Computed values

We ran transition-state theory on ωB97M(2)//PBE0-D3(BJ) on the gas-phase reaction V(NEtMe)4 → V(NHMe)(NEtMe)3 + C2H4 (remark: not checked against measurements) and found that its log10 k_uni (s⁻¹) in the high-pressure limit at 200 °C is -17.1, its log10 k_uni (s⁻¹) in the high-pressure limit at 300 °C is -11.8 and its log10 k_uni (s⁻¹) in the high-pressure limit at 400 °C is -8.0. When the gas-phase reaction GeMe3(O2CH) → GeHMe3 + CO2 is calculated with transition-state theory on ωB97M(2)//PBE0-D3(BJ) (remark: not checked against measurements), the log10 k_uni (s⁻¹) in the high-pressure limit at 200 °C is -9.7, the log10 k_uni (s⁻¹) in the high-pressure limit at 300 °C is -5.7 and the log10 k_uni (s⁻¹) in the high-pressure limit at 400 °C is -2.9. When the gas-phase reaction SiMe3(tBu) → SiHMe3 + Me2C=CH2 is calculated with transition-state theory on r²SCAN-D4//PBE0-D3(BJ) (remark: not checked against measurements), the log10 k_uni (s⁻¹) in the high-pressure limit at 200 °C is -26.0, the log10 k_uni (s⁻¹) in the high-pressure limit at 300 °C is -19.1 and the log10 k_uni (s⁻¹) in the high-pressure limit at 400 °C is -14.3. We ran transition-state theory on ωB97M(2)//PBE0-D3(BJ) on the gas-phase reaction GaH2Br → GaH + HBr (remark: not checked against measurements) and found that its log10 k_uni (s⁻¹) in the high-pressure limit at 200 °C is -11.0, its log10 k_uni (s⁻¹) in the high-pressure limit at 300 °C is -6.7 and its log10 k_uni (s⁻¹) in the high-pressure limit at 400 °C is -3.6.